Computed values

Crystal & Space group & Theory & ΔE$_{f}$ [eV per atom] & measured \\
\hline
cubic Nb-Cd compound NbCd$_{3}$ & Pm-3m & DFT-LDA & 0.07 & - \\
VCrB & Ima2 & RPA@r²SCAN & -0.48 & - \\
monoclinic barium bismuth oxide Ba$_{2}$Bi$_{2}$O$_{5}$ & P2$_{1}$/c & MACE-MPA-0+D3(BJ) (machine-learned potential) & -2.14 & - \\
ferroelectric LN & - & MACE-MPA-0 (machine-learned potential) & -2.64 & formation enthalpy = -1338 kJ/mol \\